First-principles data

formula & space group & case & functional & remark & result \\
\hline
Ag2Pd3O9 & Immm & - & r²SCAN & the magnetic order is undecided & site magnetic moment (max.) 0.27 μB; spontaneous magnetization 0.02 T; absolute value of the spin polarization at E$_F$ 25 %; ferromagnetic stabilization energy relative to the lowest competing magnetic order 0.0 meV per magnetic atom \\
Mn$_3$Co$_4$As$_4$ & R3m, no. 160 & - & r²SCAN & - & site magnetic moment (max.) 3.46 μB; spontaneous magnetization 0.00 T; absolute value of the spin polarization at E$_F$ 0.00 %; ferromagnetic stabilization energy relative to the lowest competing magnetic order -8 meV per magnetic atom \\
LiMgAlO3 & Imm2 & - & HSE & - & theoretical electronic band gap 7.0 eV \\
Rb$_3$InAs$_2$ & Ibam, no. 72 & - & r²SCAN+rVV10 & - & mass density 4.00 g/cm³; decomposition energy ΔE$_d$ (compound minus competing phases) -15 meV atom⁻¹; atomisation energy per atom 2.46 eV per atom \\
NbTe$_3$I & C2/c, no. 15 & (130)-oriented surface & r²SCAN+rVV10 & - & surface energy per unit area 0.2 J/m^2 \\
In$_2$TiSe$_5$ & P$\bar{1}$, no. 2 & (010)-oriented surface & r²SCAN+rVV10 & - & surface energy per unit area 0.4 J/m^2 \\
ordered W$_{0.5}$Mo$_{0.5}$O$_3$ & R$\bar{3}$, no. 148 & - & r²SCAN+U & - & cell volume per atom 13 Å3/atom \\
Sc6In4S13 & C2/m & (201) surface & r²SCAN & - & surface energy per unit area 0.3 J/m^2 \\
TlCuCd$_2$Sb$_2$Se$_2$S$_4$ & I$\bar{4}$2m, no. 121 & - & r²SCAN & - & ΔE$_f$ -0.5 eV per atom \\
SrMgZnN$_2$ & P$\bar{3}$m1, no. 164 & - & Meep, on r²SCAN with the gap of HSE06 & - & wire-grid polarizer extinction ratio at 193 nm 52.6 dB; WGP transmission T (λ = 193 nm) 27 % \\
AcGaO3 & R-3c & (12-32) surface & r²SCAN & - & surface energy per unit area 1.3 J/m^2 \\
AlTa2O6 & P42/mnm & - & HSE & - & theoretical electronic band gap 1.5 eV \\
VWP$_4$ & Cm, no. 8 & - & r²SCAN & - & cell volume per atom 14 Å3/atom \\
HBO$_2$ & Cc, no. 9 & - & r²SCAN & - & theoretical electronic band gap 7.8 eV \\
ordered SnTe$_{0.2}$S$_{0.8}$ & Cc, no. 9 & temperature: 300 & r²SCAN+rVV10 & - & lattice thermal conductivity along the most conductive direction at 300 K (BTE, r2SCAN) 1.85 W m-1 K-1; Tr(κ$_L$)/3 of the isotopically pure material at 300 K (BTE, r2SCAN functional) 1.21 W m-1 K-1; 4ph scattering rate Γ$_{4ph}$ normalised by the total rate for heat-carrying modes at 300 K (BTE with r2SCAN force constants) 8.5 %; Λ at κ$_{cum}$/κ$_L$ = 0.5 (r2SCAN phonon BTE, 300 K) 38.6 nm; κ$_L$ along a at 300 K (BTE, r2SCAN) 1.23 W m-1 K-1; b-axis κ$_l$ at T = 300 K obtained by solving the BTE with the r²SCAN functional 0.64 W m-1 K-1 \\
Ba$_3$Sr$_2$In$_2$Se$_6$ & R$\bar{3}$m, no. 166 & - & r²SCAN & - & mass density 4.99 g/cm³; decomposition energy ΔE$_d$ (compound minus competing phases) 38 meV atom⁻¹; atomisation energy per atom 4.18 eV per atom \\